## H2S on clean W(110), associative (non-dissociative) adsorption at 0.88 nm⁻²
rev-vdW-DF2 results
remark: at best metastable, as a reacted form is lower in r2SCAN+rVV10
shortest bond from adsorbate S to surface W: 2.45 Å